1. lithium nitridovanadate (No. 137), at 600 K: DFT (r2SCAN) frequency below which heat is carried (50%) 135 cm-1, frequency below which heat is carried (90%) 458 cm-1
2. rutile nickel fluoride (No. 136): r2SCAN+U mean phonon frequency (Ni) 238 cm-1, mean phonon frequency (F) 319 cm-1
3. AgPS2 (No. 15): hybrid DFT (HSE06) electronic permittivity 5.97, refractive index 2.44, birefringence 0.336, reflectance below the gap 0.176, electronic polarisability 13.3 Å³ per formula unit
4. In3Lu5O (No. 140): DFT (r2SCAN) highest phonon energy 52 meV
5. Y2Cr2C3 (C2/m): DFT (r2SCAN) mean on site force constant (Y) 164 N/m, mean on site force constant (Cr) 316 N/m, mean on site force constant (C) 185 N/m
6. MnPt3Se8 (No. 166), at 300 K: r2SCAN+rVV10 lattice thermal conductivity within one 100 nm grain (a) 14 W/(m K), lattice thermal conductivity within one 100 nm grain (b) 14 W/(m K), lattice thermal conductivity within one 100 nm grain (c) 0.93 W/(m K)
7. silicon diselenide (No. 14): r2SCAN+rVV10 and r2SCAN electron Frohlich coupling 0.499, electron polaron binding 23 meV, electron polaron mass 0.67 m_e, hole Frohlich coupling 0.714, hole polaron binding 33 meV, hole polaron mass 1.4 m_e
8. Co3O7Zn (No. 148): r2SCAN+U mean on site force constant (Zn) 163 N/m, mean on site force constant (Co) 531 N/m, mean on site force constant (O) 260 N/m